Li2Mn2N3 in C2/m by r²SCAN -> cell volume per atom 10.5 Å³/atom
Ca-Ir-Ga compound Ca3Ir4Ga7 in C2/m, #12 by r²SCAN -> cell volume per atom 18.3 Å³/atom
Y-Sn compound Y2Sn in P-62m, #189 by r²SCAN -> cell volume per atom 29.3 Å³/atom
Mg-Cu compound MgCu5 in R32, #155 by r²SCAN -> cell volume per atom 12.4 Å³/atom
hafnium titanium carbide (Hf5TiC6) in C2/m, #12 by r²SCAN -> cell volume per atom 12.1 Å³/atom
TaVC in P3m1 by r²SCAN -> cell volume per atom 12.4 Å³/atom
ZrTi2Ni3PdAs4 in Pm by r²SCAN -> cell volume per atom 15.6 Å³/atom
Pd6AuIn5 in Immm by r²SCAN -> cell volume per atom 17.2 Å³/atom
Y6AgGe2S14 in P1, #1 by r²SCAN -> cell volume per atom 21.2 Å³/atom
KInSiSe3 in P-1 by r2SCAN+rVV10 -> cell volume per atom 29.0 Å³/atom
C11H21O2P in P-1 by r2SCAN+rVV10 -> cell volume per atom 8.3 Å³/atom
ZrTi3Sb2As2 in P3m1, #156 by r²SCAN -> cell volume per atom 19.9 Å³/atom